First-principles data

Within mBEEF, Bi2TlS4Cl (C2/m) (at 1.5 GPa) is found to have an electron band mass of 0.34 mₑ.
Within HLE16, AlAuS2 (P42/m) is found to have an electron band mass of 2.34 mₑ.
Within TASK, CaNPSr2 (Imma) is found to have an electron band mass of 0.40 mₑ.
monoclinic Br4C (C2/c) (at a pressure of 2 GPa) was studied in r²SCAN+rVV10, where its electron band mass equals 1.89 mₑ.